Computed values

Within DFT-LDA, rutile TiO2 with 2 Ga for Ti and 1 O vacancy in 8 formula units (lowest arrangement found, (110) film at 0% biaxial strain, space group Cm, the ideal rutile cell's axes a ≤ b, single domain at 0 K and fixed strain) (remark: the same calculation in r2SCAN+rVV10 missed its lab check; functionals disagree on whether it's polar; for one orientation of the dopants; undoped rutile TiO2 comes out much too soft) is found to have an out-of-plane dielectric constant between fields of ±1 MV/cm of 79.3, an out-of-plane induced polarization at 1 MV/cm (stiffer sense) of 6.03 μC/cm2 and an out-of-plane energy storage density at 1 MV/cm (stiffer polarity) of 2.85 J/cm³.
yttrium-doped HfO2 in the polar Pca2_1 phase, Y on 6.25% of cation sites with compensating V_O on 1.56% of O sites ((111) film at -1% biaxial strain, one quasi-random Hf30Y2O63 cell, single domain, axis 1 the long one and 3 along the polarization as counted from fluorite) was studied in DFT-LDA (remark: not checked against measurements), where its effective piezoelectric coefficient d33,f of a clamped film along the film normal equals -1.91 pm/V.
oxygen vacancy with incorporated nitrogen near the interface between amorphous Al2O3 and the amorphous InGa3Zn2O8 beneath it (0.3 Å into the amorphous InGa3Zn2O8 from interface 1) was studied in r2SCAN meta-GGA (remark: one site in one model; shallow levels aren't counted; a nearby site is lower; a lower state of another sort isn't counted; includes a wider rearrangement of the stack), where its stable charge state at the VBM of amorphous InGa3Zn2O8 equals 4 e and its q at EF = E_CBM of amorphous InGa3Zn2O8 equals -1 e.
the first intermediate in the aqueous cleavage of the Si-N bond of Si(NHSiH3)2(NH2)-NH2 (a cluster model of silicon nitride) by F⁻ (3 further explicit waters, etchant at 1 mol/L, associative path; at this point: adduct) was studied in ωB97M-V/SMD//B3LYP-D4, where its Si-N Wiberg bond order (bond to the leaving group) equals 0.70, its q_IAO(central Si) equals 1.72 e, its IAO-derived partial atomic charge on the N being displaced equals -0.98 e and its WBI of the newly formed Si–F bond equals 0.34.
an unsupported (100) nanosheet comprising 8 cationic layers of t-ZrO2 (P42/nmc) (indexed on a 3.6 × 3.6 × 5.2 Å cell, bare) was studied in PBEsol on r²SCAN+rVV10 geometries (remark: not checked against measurements; the film left that phase as it relaxed, and what it became depends on the search), where its slab energy in excess of the bulk crystal divided by the total area of both surfaces equals 1.193 J/m2, its relative energy ΔE referenced to monoclinic P21/c bulk equals 427.0 meV per cation and its unsigned vacuum potential jump ΔV_vac between opposite faces equals 0.00 eV.
Ga1 N1 (#186) (wurtzite structure, in shear on (11-22) along [-1-123], other stresses relaxed) was studied in r2SCAN meta-GGA, where its effective elastic constant of the slowest sound wave at shear strain γ = 24.5% equals 13.3 GPa.
the gas-phase reaction SiH2I2 → SiI2 + H2 was studied in PBE0-D3(BJ), where its ΔrH(298 K) equals 142.9 kJ/mol and its ΔrS(298 K, 1 bar) equals 125 J/(mol K).
The band of the Si-H stretch of SiH bonded to three Si (one mode per cell) at the reacting site after the step SiH3Cl(g) → SiH2Cl* + H* (at the two atoms of one dimer (bare Si and bare Si)) on silicon (001) (clean, 2x1 reconstruction) (2.4 nm² cell) was studied in DFT (PBEsol) (remark: the product may have lower forms), where its average bond length for the stretching mode equals 1.507 Å.
Within PBE0-D3(BJ)//ωB97X-D3(BJ), the gas-phase reaction e + CHClBr2 → CHClBr + Br⁺ + 2e is found to have a thermodynamic threshold (T = 0 K) of 14.20 eV.
Within PBEsol ΔSCF on r²SCAN+rVV10 geometries, an N atom (in C16H41HfN4; bonded to H, 2 C and Hf; donating an H bond to O) of reacted Hf(NEt2)4 (turned into C16H41HfN4 (with H from the slab, on O)) on α-cristobalite SiO2(101) with 4.9 single silanols per nm² (coverage 0.61 per nm²) (remark: not checked against measurements; other products may be lower) is found to have a core-level N 1s binding-energy shift (relative to N bonded to 2 C and Hf in gaseous Hf(NEt2)4) of 2.05 eV.
Within DD-PBE0, an H-occupied O vacancy in amorphous In-Zn oxide with In:Zn = 2:1 (remark: a learned potential made the glass; not checked against measurements; leaves out levels buried in the valence band; some of its traps are shallow in r2SCAN, and may ionise in a larger cell) is found to have a standard deviation over sites of the occupied Kohn-Sham defect level, charge -1 of 0.36 eV.
An inhibitor layer of butanethiol (bound by BuSH + OH* → C4H9S* + H2O) on amorphous TiO2 with 4.1×10¹⁴ OH/cm² (1.46 nm² cell) was studied in r²SCAN+rVV10 (remark: this method missed its lab check on layers' densities and losses; one patch of a glass that a learned potential made), where its stepwise reaction energy per added molecule for a coverage increase from 0 to 0.7 molecules/nm² equals -0.16 eV, its stepwise reaction energy per added molecule for a coverage increase from 0.7 to 1.4 molecules/nm² equals 0.09 eV and its stepwise reaction energy per added molecule for a coverage increase from 1.4 to 2 molecules/nm² equals 0.10 eV.